DFT results

| formula | symmetry | method | result |
|---|---|---|---|
| U3Ta2NbC6 | C2/m, #12 | r²SCAN | volume 13.0 Å³/atom |
| Ti4CO5 | C2/m, #12 | r2SCAN+U | net magnetic moment 0.00 μB/atom |
| V2FeRh3 | Cmmm, #65 | r²SCAN | log moment slope with log volume 1.83; hydrostatic bulk modulus 218 GPa |
| Pt2Ag3Au3 | Immm | r²SCAN | electrons per atom (filled shells, Pt 5d) 9.2; band centre from the Fermi level (filled shells, Pt 5d) -2.45 eV; electrons per atom (filled shells, Ag 4d) 9.8; band centre from the Fermi level (filled shells, Ag 4d) -4.52 eV; electrons per atom (filled shells, Au 5d) 9.8; band centre from the Fermi level (filled shells, Au 5d) -4.28 eV |